Calculated properties

isolated slab with 6 metal-atom layers built from bulk ferroelectric Pca21 HfO2 in the (100) orientation, polar axis along c, 2 HCl adsorbed on each surface per 25 Å² cell
functional: HSE06 on r2SCAN+rVV10 geometries
remark: not checked against measurements; sensitive to the arrangement of H
absolute vacuum-level difference between the two surfaces: 0.00 eV
shift in bulk-based ionization potential from the bare-slab value (averaged over both surfaces): 0.78 eV

vacuum-separated ZrO2 (-111) slab containing 5 cation layers and constructed from the monoclinic structure (space group P21/c), NH substituted for O on both faces, 2 per face per 44 Å² cell
functional: r2SCAN+rVV10
remark: not checked against measurements; sensitive to the arrangement of H
absolute vacuum-level difference between the two surfaces: 0.00 eV
shift in bulk-based ionization potential from the bare-slab value (averaged over both surfaces): -1.10 eV